DFT results

| crystal | space group | system | method | result |
|---|---|---|---|---|
| C5Mo6 | C2/m, no. 12 | fixed Nb6C5 cell | r²SCAN | calculated E_gap 0.00 eV |
| C2LiNiO6 | R-3, no. 148 | - | PBEsol+SOC | electronic DOS in a window of about ±0.2 eV centered on the Fermi energy 0.440 states/eV per atom; highest spin moment of any atom 0.874 μ_B; maximum on-site orbital magnetic moment (absolute value) 0.063 μ_B |